When Co5B16 (Pmma) is calculated with r2SCAN, the heat of formation is -0.11 eV atom⁻¹.
We ran r2SCAN on Al2Ga2MgCa (P-3m1) and found that its heat of formation is -0.28 eV atom⁻¹.
We ran r2SCAN on AuPdTiHf (P4mm) and found that its heat of formation is -0.57 eV atom⁻¹.
We ran r2SCAN+rVV10 on LaBa5Se6 (C2/m) and found that its heat of formation is -2.35 eV atom⁻¹.
We ran r2SCAN on Pt3YB (P2_1/m) and found that its heat of formation is -0.92 eV atom⁻¹.
When Tl2PtI5 (Fmmm) is calculated with r2SCAN+rVV10, the heat of formation is -0.36 eV atom⁻¹.
We ran r2SCAN on Zr2HfSc2 (Cmcm) and found that its heat of formation is 0.07 eV atom⁻¹.
We ran r2SCAN+rVV10 on UCsSe2F (P2_1/m) and found that its heat of formation is -2.23 eV atom⁻¹.
Experimentally, CeCs2Cl6 (phase not stated) has a formation enthalpy of -1974.1 kJ/mol (298 K). When CeCs2Cl6 (P-3m1) is calculated with r2SCAN+rVV10, the heat of formation is -2.43 eV atom⁻¹.
We ran r2SCAN+rVV10 on RuNaCsBr6 (C2) and found that its heat of formation is -1.01 eV atom⁻¹.
When NbFeKTe3 (P2_1/m) is calculated with r2SCAN+rVV10, the heat of formation is -0.62 eV atom⁻¹.
When VAl (Pmma) is calculated with r2SCAN, the heat of formation is -0.27 eV atom⁻¹.